Q: What does PBEsol give for marcasite-type OsP2 (Pnnm, orthorhombic) (+1% strain applied along the [100] axis)?
A: The lowest zone-center optical phonon frequency (negative if imaginary) is 153.9 cm⁻¹.

Q: What does PBEsol give for a sheet of HfS2 (+0.75% uniaxial strain in its plane, at right angles to a shortest lattice vector)?
A: The lowest zone-center optical phonon frequency (negative if imaginary) is 154.5 cm⁻¹.

Q: What does PET-OMat-S (machine-learned potential) give for Sc3InGaN5 (Cm, monoclinic)?
A: The lowest zone-center optical phonon frequency (negative if imaginary) is 99.96 cm⁻¹.

Q: What does r2SCAN+D3(BJ)-ATM give for Al2PAs (Pmn21)?
A: The lowest zone-center optical phonon frequency (negative if imaginary) is 96.96 cm⁻¹, the average high-frequency dielectric constant is 7.746 and the n∞ (orientational average) is 2.783.

Task: estimate the PET-MAD-S 1.6 (machine-learned potential) result for In2ScAlN4 (I-42m, tetragonal).
Answer: lowest zone-center optical phonon frequency (negative if imaginary) 144.4 cm⁻¹

Task: estimate the PBE+D3(BJ) result for CdI2-type NiO2 (-0.5% isotropic strain within the (0001) plane).
Answer: lowest zone-center optical phonon frequency (negative if imaginary) 484.0 cm⁻¹

Q: What does GFN1-xTB (tight binding) give for SiGe (R3m, rhombohedral) (+1% (0001) biaxial strain, out-of-plane dimension fixed)?
A: The lowest zone-center optical phonon frequency (negative if imaginary) is 73.75 cm⁻¹.

Task: estimate the MACE-MPA-0 (machine-learned potential) result for YLu3Ni4Sb4 (P-43m) (at 12 GPa).
Answer: lowest zone-center optical phonon frequency (negative if imaginary) 92.29 cm⁻¹

Q: What does LDA give for a sheet of Bi2S3?
A: The lowest zone-center optical phonon frequency (negative if imaginary) is 34.84 cm⁻¹.

Task: estimate the SevenNet-l3i5 (machine-learned potential) result for Mg2SnGeO6 (R3, rhombohedral).
Answer: lowest zone-center optical phonon frequency (negative if imaginary) 193.4 cm⁻¹

Task: estimate the PBE result for Ti2N2O (Cmc21, orthorhombic).
Answer: lowest zone-center optical phonon frequency (negative if imaginary) 113.0 cm⁻¹, average high-frequency dielectric constant 5.993 and n∞ (orientational average) 2.448

Q: What does PET-OMat-S (machine-learned potential) give for PbMgSSe (Pmm2, orthorhombic)?
A: The lowest zone-center optical phonon frequency (negative if imaginary) is 69.88 cm⁻¹.

Q: What does PET-OMAD-S+D3(BJ) (machine-learned potential) give for InAl5P6 (P3m1)?
A: The lowest zone-center optical phonon frequency (negative if imaginary) is 43.69 cm⁻¹.

Q: What does CHGNet 0.3.0 (machine-learned potential) give for a two-dimensional structure of WTe2?
A: The lowest zone-center optical phonon frequency (negative if imaginary) is 85.07 cm⁻¹.

Task: estimate the PET-OMat-S (machine-learned potential) result for LiCe2ZnIn2 (P-6m2, hexagonal).
Answer: lowest zone-center optical phonon frequency (negative if imaginary) 53.15 cm⁻¹

Task: estimate the PBEsol result for ZrHfO4 (P21/c, monoclinic) (-1.5% strain applied along the [001] axis).
Answer: lowest zone-center optical phonon frequency (negative if imaginary) 83.89 cm⁻¹

Task: estimate the MACE-MPA-0 (machine-learned potential) result for HfSnTe4 (P-4m2, tetragonal) (remark: doubtful).
Answer: lowest zone-center optical phonon frequency (negative if imaginary) 21.54 cm⁻¹

Task: estimate the PBEsol+D3(BJ) result for Al3P2As (P3m1, trigonal).
Answer: lowest zone-center optical phonon frequency (negative if imaginary) 72.10 cm⁻¹

Q: What does PBEsol give for CdZnO2 (Pmc21, orthorhombic) (+2.25% isotropic strain within the (010) plane)?
A: The lowest zone-center optical phonon frequency (negative if imaginary) is 60.14 cm⁻¹.

Q: What does PET-MAD-S 1.6 (machine-learned potential) give for In3PSb2 (I-4m2, tetragonal) (+0.5% isotropic strain within the (001) plane)?
A: The lowest zone-center optical phonon frequency (negative if imaginary) is 43.33 cm⁻¹.

Task: estimate the PET-OMat-S (machine-learned potential) result for La4TiCAs4 (P-6m2, hexagonal).
Answer: lowest zone-center optical phonon frequency (negative if imaginary) -199.3 cm⁻¹

Task: estimate the PET-OMAD-S (machine-learned potential) result for Al2O3 (R3m, rhombohedral) (-3% isotropic strain within the (0001) plane).
Answer: lowest zone-center optical phonon frequency (negative if imaginary) 204.0 cm⁻¹

Task: estimate the PET-OMAD-S (machine-learned potential) result for In3PAs2 (Imm2, orthorhombic).
Answer: lowest zone-center optical phonon frequency (negative if imaginary) 52.46 cm⁻¹

Task: estimate the PBE result for GeSiO4 (I-4, tetragonal) (+2.25% isotropic strain within the (001) plane).
Answer: lowest zone-center optical phonon frequency (negative if imaginary) 137.7 cm⁻¹, average high-frequency dielectric constant 2.439, n∞ (orientational average) 1.562 and birefringence (ne − no) 0.000